SnAs₂O₅ in No. 60, Zr-on-As substitution; the study of a defect in HSE06 (with r2SCAN's lattice and size correction); zirconium donor binding energy below the conduction band edge with the HSE06 hybrid functional: 0.64 eV; defect acceptor charge transition level (CTL) relative to E_V from the HSE06 hybrid functional: 1.46 eV; HSE06 energy separation between the deepest defect level and the nearest band edge: 0.64 eV